Computed values

crystal & symmetry & system & functional & remark & result \\
\hline
cubic AgS$_{2}$ (001) & No. 205 & 9.2 Å film & HISS+SOC & - & work function 5.75 eV \\
tetragonal La$_{3}$Pd$_{12}$Ti & No. 123 & lanthanum-site hafnium (site 1 of 2), 1 in 6 & WC & - & density of states within about 0.4 eV of the Fermi level 0.261 states/eV per atom \\
AuCuRb$_{2}$Te$_{2}$ & - & slab model of the (100) surface, about 8 Å thick (on the ordered crystal's own axes), with Tl for the outermost Rb & TASK & - & electron affinity 3.64 eV \\
monoclinic Al$_{2}$Pd$_{8}$Sb & No. 12 & - & PET-MAD-S 1.6 (machine-learned potential) & - & formation energy -0.61 eV/atom \\
Ca2Au2AsSb & P3m1 & (11-20) surface, 4.5 Å film & HSE06 & - & electron affinity 2.89 eV \\
Hf2InN & P63/mmc & neutral C interstitial, 32-atom cell & HSE06 & - & density of states within about 0.4 eV of the Fermi level 0.273 states/eV per atom \\
tetragonal CoNi & No. 141 & cobalt-site iridium, 1 in 16 & PBEsol & - & substitution energy 0.16 eV \\
orthorhombic Sc$_{2}$SeSi (001) & No. 63 & 5.6 Å film & r2SCAN & - & work function 3.42 eV \\
monoclinic La$_{2}$PdZn & No. 11 & zinc-site magnesium, 1 in 8 & PET-OMat-S (machine-learned potential) & - & substitution energy 0.76 eV \\
orthorhombic Ag$_{3}$Al$_{4}$Ca$_{2}$Mg & No. 21 & aluminum-site lead (site 1 of 3), 1 in 12 & PBEsol & - & lattice constant a 5.931 Å; lattice constant b 5.922 Å; lattice constant c 12.03 Å; mean distance from the doped site to its 8 nearest neighbours 2.912 Å; change in volume per atom 2.097 % \\
rhombohedral AgMnSe$_{2}$ (11$\bar{2}$0) & No. 160 & 5.5 Å film & r2SCAN & not the ground state & surface energy 0.38 J/m2 \\
trigonal CrF$_{6}$Mg (11$\bar{2}$0) & No. 149 & 4.8 Å film & HSE06 & - & magnetic moment 0.25 μB/atom \\